Calculated properties

crystal & case & functional & remark & transition level above valence band of amorphous In2O3 (+2/+1) [eV] & transition level above valence band of amorphous In2O3 (+1/0) [eV] \\
\hline
an O vacancy with 2 La in place of 2 Hf beside it near the interface of amorphous HfO2 on amorphous In2O3 & 5.4 Å into the amorphous HfO2 from interface 1 & HISS & one site in one model; a metastable level in HSE06; the same calculation in HSE06 missed its lab check & 2.41 & 0.76 \\